Simulation summary

| Compound | Case | Functional | Remark | Theoretical energy band gap (at the transition state) [eV] |
|---|---|---|---|---|
| Pca2₁ ZrO2 with 6.25% Si on the cation sites | (111) film, +1% biaxial strain, one Zr30Si2O64 SQS, lowest-barrier unconstrained switching path found, 32 f.u. | HSE06 on r2SCAN+rVV10 geometries | the polar phase is strongly distorted | 5.6 |